Calculated properties

reaction 1/2 [Cu(Me-amd)]2(g) + 3/2 N2O(g) → Cu(s) + CH3NC(CH3)NCO(g) + H2(g) + 3/2 N2(g) + 1/2 H2O(g), Me-amd: N,N'-dimethylacetamidinate by rev-vdW-DF2 (remark: this method missed its lab check, putting depositions too far uphill) => reaction energy (electronic) -2.73 eV, free energy of reaction, ΔGr, at 200 °C and a partial pressure of 1 bar for each gas -4.51 eV, free energy of reaction, ΔGr, at 300 °C and a partial pressure of 1 bar for each gas -4.82 eV, free energy of reaction, ΔGr, at 400 °C and a partial pressure of 1 bar for each gas -5.13 eV
reaction Ti(CH3)2Cp2(g) + 6 SiH2I2(g) → TiSi2(s) + 6 C2H4(g) + 4 SiI2(g) + 4 HI(g) by r2SCAN+rVV10//rev-vdW-DF2 (remark: this method missed its lab check, putting depositions too far uphill) => reaction energy (electronic) 10.08 eV, free energy of reaction, ΔGr, at 200 °C and a partial pressure of 1 bar for each gas 4.96 eV, free energy of reaction, ΔGr, at 300 °C and a partial pressure of 1 bar for each gas 3.89 eV, free energy of reaction, ΔGr, at 400 °C and a partial pressure of 1 bar for each gas 2.84 eV
reaction CoCp(CO)2(g) + 1/2 CH3OH(g) → Co(s) + CpH(g) + 1/2 HCHO(g) + 2 CO(g) by r2SCAN+rVV10//rev-vdW-DF2 (remark: this method missed its lab check, putting depositions too far uphill) => reaction energy (electronic) 2.35 eV, free energy of reaction, ΔGr, at 200 °C and a partial pressure of 1 bar for each gas 0.76 eV, free energy of reaction, ΔGr, at 300 °C and a partial pressure of 1 bar for each gas 0.47 eV, free energy of reaction, ΔGr, at 400 °C and a partial pressure of 1 bar for each gas 0.19 eV
reaction 3 Al(CH3CH(CH2)CH3)3(g) + Ni(CH2CHCH2)2(g) → NiAl(s) + 2 Al(CH3CH(CH2)CH3)2(CH2CHCH2)(g) + 5 CH3C(CH2)CH3(g) + 5/2 H2(g) by r2SCAN+rVV10//rev-vdW-DF2 (remark: this method missed its lab check, putting depositions too far uphill) => reaction energy (electronic) 1.69 eV, free energy of reaction, ΔGr, at 200 °C and a partial pressure of 1 bar for each gas -2.88 eV, free energy of reaction, ΔGr, at 300 °C and a partial pressure of 1 bar for each gas -3.70 eV, free energy of reaction, ΔGr, at 400 °C and a partial pressure of 1 bar for each gas -4.52 eV
the reaction Co(iPr-dad)2(g) + Si2H6(g) → CoSi2(s) + 4 CH3CCH(g) + 4 HCN(g) + 9 H2(g), iPr-dad: 1,4-diisopropyl-1,4-diazabutadiene by r2SCAN+rVV10//rev-vdW-DF2 (remark: this method missed its lab check, putting depositions too far uphill) => reaction energy (electronic) 15.97 eV, free energy of reaction, ΔGr, at 200 °C and a partial pressure of 1 bar for each gas 3.46 eV, free energy of reaction, ΔGr, at 300 °C and a partial pressure of 1 bar for each gas 1.29 eV, free energy of reaction, ΔGr, at 400 °C and a partial pressure of 1 bar for each gas -0.89 eV
reaction TaH3Cp2(g) + 2 SiH3N(CH3)2(g) → TaSi2(s) + 2 CpH(g) + 2 CH3NCH2(g) + 9/2 H2(g) by r2SCAN+rVV10//rev-vdW-DF2 (remark: this method missed its lab check, putting depositions too far uphill) => reaction energy (electronic) 2.85 eV, free energy of reaction, ΔGr, at 200 °C and a partial pressure of 1 bar for each gas -0.98 eV, free energy of reaction, ΔGr, at 300 °C and a partial pressure of 1 bar for each gas -1.69 eV, free energy of reaction, ΔGr, at 400 °C and a partial pressure of 1 bar for each gas -2.41 eV
reaction Co(iPr-dad)2(g) + SiH4(g) → CoSi(s) + iPr-dad(g) + CH3CH(CH3)NCCHNC(CH3)CH3(g) + 3 H2(g), iPr-dad: 1,4-diisopropyl-1,4-diazabutadiene by r2SCAN+rVV10//rev-vdW-DF2 (remark: this method missed its lab check, putting depositions too far uphill) => reaction energy (electronic) 1.44 eV, free energy of reaction, ΔGr, at 200 °C and a partial pressure of 1 bar for each gas -1.06 eV, free energy of reaction, ΔGr, at 300 °C and a partial pressure of 1 bar for each gas -1.51 eV, free energy of reaction, ΔGr, at 400 °C and a partial pressure of 1 bar for each gas -1.96 eV
the reaction ZrCp2Cl2(g) + Si3H8(g) → ZrSi2(s) + 2 CpH(g) + SiCl2(g) + 3 H2(g) by RPBE//rev-vdW-DF2 (remark: this method missed its lab check, putting depositions too far uphill) => reaction energy (electronic) 2.55 eV, free energy of reaction, ΔGr, at 200 °C and a partial pressure of 1 bar for each gas 0.05 eV, free energy of reaction, ΔGr, at 300 °C and a partial pressure of 1 bar for each gas -0.44 eV, free energy of reaction, ΔGr, at 400 °C and a partial pressure of 1 bar for each gas -0.92 eV
reaction Ni(Me-amd)2(g) + 8 H2O(g) → Ni(s) + 4 CO2(g) + 4 HCN(g) + 15 H2(g), Me-amd: N,N'-dimethylacetamidinate by RPBE//rev-vdW-DF2 (remark: this method missed its lab check, putting depositions too far uphill) => reaction energy (electronic) 8.79 eV, free energy of reaction, ΔGr, at 200 °C and a partial pressure of 1 bar for each gas -2.50 eV, free energy of reaction, ΔGr, at 300 °C and a partial pressure of 1 bar for each gas -4.20 eV, free energy of reaction, ΔGr, at 400 °C and a partial pressure of 1 bar for each gas -5.94 eV
reaction Mo(C6H6)2(g) + 2 SiH3N(CH3)2(g) → MoSi2(s) + 2 C6H6(g) + 2 CH3NCH2(g) + 4 H2(g) by RPBE//rev-vdW-DF2 (remark: this method missed its lab check, putting depositions too far uphill) => reaction energy (electronic) -0.85 eV, free energy of reaction, ΔGr, at 200 °C and a partial pressure of 1 bar for each gas -4.31 eV, free energy of reaction, ΔGr, at 300 °C and a partial pressure of 1 bar for each gas -4.93 eV, free energy of reaction, ΔGr, at 400 °C and a partial pressure of 1 bar for each gas -5.56 eV
the reaction Pt(MeCp)(CH3)3(g) + 9 HCOOH(g) → Pt(s) + 18 CO(g) + 17 H2(g) by RPBE//rev-vdW-DF2 (remark: this method missed its lab check, putting depositions too far uphill) => reaction energy (electronic) 18.97 eV, free energy of reaction, ΔGr, at 200 °C and a partial pressure of 1 bar for each gas -1.36 eV, free energy of reaction, ΔGr, at 300 °C and a partial pressure of 1 bar for each gas -4.71 eV, free energy of reaction, ΔGr, at 400 °C and a partial pressure of 1 bar for each gas -8.09 eV
reaction Ru(tmm)(CO)3(g) + 26/9 O3(g) → Ru(s) + 4 CO2(g) + 3 CO(g) + 7/3 H2(g) + 2/3 H2O(g), tmm: trimethylenemethane by rev-vdW-DF2 (remark: this method missed its lab check, putting depositions too far uphill) => reaction energy (electronic) -18.90 eV, free energy of reaction, ΔGr, at 200 °C and a partial pressure of 1 bar for each gas -23.22 eV, free energy of reaction, ΔGr, at 300 °C and a partial pressure of 1 bar for each gas -24.03 eV, free energy of reaction, ΔGr, at 400 °C and a partial pressure of 1 bar for each gas -24.84 eV
the reaction 2 WOCl4(g) → W(s) + WO2Cl2(g) + 3 Cl2(g) by RPBE//rev-vdW-DF2 (remark: this method missed its lab check, putting depositions too far uphill) => reaction energy (electronic) 6.88 eV, free energy of reaction, ΔGr, at 200 °C and a partial pressure of 1 bar for each gas 5.51 eV, free energy of reaction, ΔGr, at 300 °C and a partial pressure of 1 bar for each gas 5.24 eV, free energy of reaction, ΔGr, at 400 °C and a partial pressure of 1 bar for each gas 4.98 eV
reaction Ni(iPr-dad)2(g) + 2 SiH2I2(g) → NiSi2(s) + 2 iPr-dad(g) + 2 H2(g) + 2 I2(g), iPr-dad: 1,4-diisopropyl-1,4-diazabutadiene by rev-vdW-DF2 (remark: this method missed its lab check, putting depositions too far uphill) => reaction energy (electronic) 2.10 eV, free energy of reaction, ΔGr, at 200 °C and a partial pressure of 1 bar for each gas -0.04 eV, free energy of reaction, ΔGr, at 300 °C and a partial pressure of 1 bar for each gas -0.45 eV, free energy of reaction, ΔGr, at 400 °C and a partial pressure of 1 bar for each gas -0.86 eV
reaction 10/3 ZrAl3(s) + ZrF4(g) → 13/3 ZrAl2(s) + 4/3 AlF3(s) by RPBE//rev-vdW-DF2 (remark: this method missed its lab check, putting depositions too far uphill) => reaction energy (electronic) -1.26 eV, free energy of reaction, ΔGr, at 200 °C and a partial pressure of 1 bar for each gas -0.02 eV, free energy of reaction, ΔGr, at 300 °C and a partial pressure of 1 bar for each gas 0.22 eV, free energy of reaction, ΔGr, at 400 °C and a partial pressure of 1 bar for each gas 0.46 eV
reaction Cu(hfac)(cod)(g) + 1/2 [AlI3]2(g) + 10 H2(g) → CuAl(s) + cod(g) + CH3CCH(g) + C2H4(g) + 2 H2O(g) + 6 HF(g) + 3 HI(g), cod: 1,5-cyclooctadiene, hfac: hexafluoroacetylacetonate by rev-vdW-DF2 (remark: this method missed its lab check, putting depositions too far uphill) => reaction energy (electronic) 0.20 eV, free energy of reaction, ΔGr, at 200 °C and a partial pressure of 1 bar for each gas -1.78 eV, free energy of reaction, ΔGr, at 300 °C and a partial pressure of 1 bar for each gas -2.39 eV, free energy of reaction, ΔGr, at 400 °C and a partial pressure of 1 bar for each gas -2.98 eV
the reaction 19 HfSi(s) + HfCp2Cl2(g) → 19/2 HfSi2(s) + 10 HfC(s) + 1/2 HfCl4(g) + 5 H2(g) by RPBE//rev-vdW-DF2 (remark: this method missed its lab check, putting depositions too far uphill) => reaction energy (electronic) -1.61 eV, free energy of reaction, ΔGr, at 200 °C and a partial pressure of 1 bar for each gas -5.57 eV, free energy of reaction, ΔGr, at 300 °C and a partial pressure of 1 bar for each gas -6.08 eV, free energy of reaction, ΔGr, at 400 °C and a partial pressure of 1 bar for each gas -6.63 eV
the reaction 4/3 Al(CH3CH(CH2)CH3)3(g) + 1/2 [RhCl(CO)2]2(g) → RhAl(s) + 1/3 AlCl3(g) + 4 CH3C(CH2)CH3(g) + 2 CO(g) + 2 H2(g) by RPBE//rev-vdW-DF2 (remark: this method missed its lab check, putting depositions too far uphill) => reaction energy (electronic) 0.45 eV, free energy of reaction, ΔGr, at 200 °C and a partial pressure of 1 bar for each gas -4.71 eV, free energy of reaction, ΔGr, at 300 °C and a partial pressure of 1 bar for each gas -5.64 eV, free energy of reaction, ΔGr, at 400 °C and a partial pressure of 1 bar for each gas -6.57 eV
Ir(CH2CHCH2)3 + HCHO reaction Ir(CH2CHCH2)3(g) + 3 HCHO(g) → Ir(s) + 3 CH2CCH2(g) + 3 CO(g) + 9/2 H2(g) by rev-vdW-DF2 (remark: this method missed its lab check, putting depositions too far uphill) => reaction energy (electronic) 4.60 eV, free energy of reaction, ΔGr, at 200 °C and a partial pressure of 1 bar for each gas -0.91 eV, free energy of reaction, ΔGr, at 300 °C and a partial pressure of 1 bar for each gas -1.84 eV, free energy of reaction, ΔGr, at 400 °C and a partial pressure of 1 bar for each gas -2.78 eV
reaction TiCpCl3(g) + 15 AlH(CH3)2(g) → Al3Ti(s) + AlCp(g) + 10 Al(CH3)3(g) + AlCl3(g) + 15/2 H2(g) by optB88-vdW//rev-vdW-DF2 (remark: this method missed its lab check, putting depositions too far uphill) => reaction energy (electronic) -5.14 eV, free energy of reaction, ΔGr, at 200 °C and a partial pressure of 1 bar for each gas -5.48 eV, free energy of reaction, ΔGr, at 300 °C and a partial pressure of 1 bar for each gas -5.61 eV, free energy of reaction, ΔGr, at 400 °C and a partial pressure of 1 bar for each gas -5.73 eV
reaction Ni(iPr-amd)2(g) + SiH2Cl2(g) → NiSi(s) + 2 CH3CH(CH3)NCHCH3(g) + 2 CH3CN(g) + C2H2(g) + 2 H2(g) + 2 HCl(g), iPr-amd: N,N'-diisopropylacetamidinate by r2SCAN+rVV10//rev-vdW-DF2 (remark: this method missed its lab check, putting depositions too far uphill) => reaction energy (electronic) 6.50 eV, free energy of reaction, ΔGr, at 200 °C and a partial pressure of 1 bar for each gas 0.46 eV, free energy of reaction, ΔGr, at 300 °C and a partial pressure of 1 bar for each gas -0.62 eV, free energy of reaction, ΔGr, at 400 °C and a partial pressure of 1 bar for each gas -1.69 eV
reaction 2 Cu(s) + Cu(P(CH3)3)Cp(g) → Cu3P(s) + 9/2 C(s) + 7/2 CH4(g) by rev-vdW-DF2 (remark: this method missed its lab check, putting depositions too far uphill) => reaction energy (electronic) -3.54 eV, free energy of reaction, ΔGr, at 200 °C and a partial pressure of 1 bar for each gas -5.03 eV, free energy of reaction, ΔGr, at 300 °C and a partial pressure of 1 bar for each gas -5.30 eV, free energy of reaction, ΔGr, at 400 °C and a partial pressure of 1 bar for each gas -5.57 eV
the reaction 5 MoCl4(g) + 29/3 SiH3N(CH3)2(g) → Mo5Si3(s) + 20/3 SiHCl3(g) + 29/3 CH3NCH2(g) + 16 H2(g) by rev-vdW-DF2 (remark: this method missed its lab check, putting depositions too far uphill) => reaction energy (electronic) -3.08 eV, free energy of reaction, ΔGr, at 200 °C and a partial pressure of 1 bar for each gas -14.70 eV, free energy of reaction, ΔGr, at 300 °C and a partial pressure of 1 bar for each gas -16.69 eV, free energy of reaction, ΔGr, at 400 °C and a partial pressure of 1 bar for each gas -18.71 eV
RhH(PF3)4(g) + 9/2 O3(g) = Rh(s) + 4 POF3(g) + 9/2 O2(g) + 1/2 H2O(g) by rev-vdW-DF2 (remark: this method missed its lab check, putting depositions too far uphill) => reaction energy (electronic) -16.31 eV, free energy of reaction, ΔGr, at 200 °C and a partial pressure of 1 bar for each gas -18.43 eV, free energy of reaction, ΔGr, at 300 °C and a partial pressure of 1 bar for each gas -18.89 eV, free energy of reaction, ΔGr, at 400 °C and a partial pressure of 1 bar for each gas -19.33 eV